| compound | case | method | remark | isotropic ²⁹Si hyperfine coupling a [MHz] | axial ²⁹Si hyperfine coupling b (A∥ = a + 2b) [MHz] |
|---|---|---|---|---|---|
| c-Si | C_i-F_i complex, charge 0, spin 1/2, about Cs symmetry, nucleus: Si with 1 C at 1.87 Å and 3 Si at 2.32 to 2.47 Å, 1.87 Å from the atom with the most spin | DD-PBE0 on HSE06 geometries | sensitive to the k-mesh; the isotropic part lacks core polarization | 23.7 | 0.60 |